Sr2V0.875Ti0.125O4 [I4/mmm, #139], chemically disordered alloy by r2SCAN+U → E_form -3.06 eV atom⁻¹
2H-CuInO2 [P63/mmc], Sn on In's site, in the growth that favours it most by r2SCAN with HSE06 band edges → formation energy at the VBM for charge state +1 -0.40 eV, formation energy at the VBM for charge state 0 1.19 eV
Mg4PdRh [P4/mmm, #123], (100) surface, terminated by half a layer of Mg2Rh, with Mg2Pd beneath by r²SCAN → azimuthally averaged tensile surface stress 1.0 N/m
AgScSe2 [P-3m1, #164], Se monovacancy by r2SCAN with HSE06 band edges (remark: further charges may be stable) → zero-phonon line for electron capture in charge state +2 0.92 eV, structural relaxation energy after a defect of charge +2 captures an electron 0.58 eV, mean phonon energy ħω for electron capture at q = +2 8 meV, Huang–Rhys factor S (lower bound, electron capture, q = +2) 73.8, classical energy barrier to non-radiative electron capture by the defect in charge state +2 0.05 eV
LaNiP [P63/mmc], neutral P vacancy, P-rich by r²SCAN → formation energy 4.50 eV
ordered Hf0.5Zr0.5O2 [Pc, #7], Zr-site La next to an O monovacancy, long-range-ordered alloy by PBE0 → association energy (La_Zr^{0} + V_O^{+2} ⇌ (La_Zr-V_O)^{+2}, > 0 is attractive) 0.90 eV, association energy (La_Zr^{-1} + V_O^{+2} ⇌ (La_Zr-V_O)^{+1}, > 0 is attractive) 1.20 eV, association energy (La_Zr^{-1} + V_O^{+1} ⇌ (La_Zr-V_O)^{0}, > 0 is attractive) 1.01 eV, association energy (La_Zr^{-1} + V_O^{0} ⇌ (La_Zr-V_O)^{-1}, > 0 is attractive) 0.31 eV, association energy (La_Zr^{-1} + V_O^{-2} ⇌ (La_Zr-V_O)^{-3}, > 0 is attractive) 0.27 eV
CeHf7O16 [P-1, #2], (100) surface, O-terminated, with O and 2 O beneath, from the bulk band edges by r²SCAN → electron affinity χ 3.65 eV
MnO4Ti2 [I4_1/a, #88], (110) surface, terminated by half a layer of Mn, with O beneath, from the bulk band edges by HSE06 → electron affinity χ 2.84 eV